{"formula": "W substituting for Al at the Σ7 (321)[-111] symmetric tilt grain boundary in CsCl-type NiAl", "case": "one solute atom per 0.92 nm²", "xc": "DFT (r2SCAN)", "remark": "not checked against measurements", "solute-induced change in the work of separation per solute atom in the Rice-Wang model, lowest-energy site on either fracture surface (negative = embrittling) [eV]": 0.09, "change in work of separation per unit area (solute at its most stable site on either fracture surface) [J/m²]": 0.02, "FS segregation energy of the solute from a substitutional site in bulk NiAl, minimum-energy site on either fracture surface (negative = bound) [eV]": -0.35}
{"formula": "interstitial H at the coincidence interface of Si-terminated NiSi2(111) with O-terminated α-quartz SiO2(0001)", "case": "solute coverage 1 atom per 0.88 nm², 7:4 coincidence cell, 19.1° rotation, SiO2 strained 2.4% and 2.4%", "xc": "DFT (PBEsol)", "remark": "the same calculation in r2SCAN missed its lab check; an idealized interface, with no sites tried inside the SiO2; the partner has distorted; the conductor would break within itself first; the bare oxygen-rich face may have a lower form", "change in Griffith work of interfacial separation per solute atom (Rice-Wang, negative if embrittling), solute on the NiSi2 fracture surface [eV]": -0.24}